First-principles data

Formula  System  Theory  Remark  Result
α-cristobalite SiO2(101) surface with 4.9 single silanol groups per nm²  band of the O-H stretch of OH bonded to Ge (one mode per cell) at the reacting site after the step Ge-O-H* + HfCl4 → Ge-O-HfCl3* + HCl (earlier: GeCl4 binds at O-H and loses Cl as HCl, then H2O replaces the grafted group's Cl with OH, releasing HCl (three times)), 1.6 nm² cell  rev-vdW-DF2  not checked against measurements; the product may have lower forms  I_IR per cell (E ⊥ surface) 19 km/mol
In-Ga-O in the amorphous phase (In:Ga at. ratio 1:5)  O atom (bonded to 3 Ga at 1.83 to 2.02 Å), defect-free, quenched sample 4  LAK on r2SCAN geometries  such values missed their lab check; a learned potential made the glass  C_Q(¹⁷O) 5.39 MHz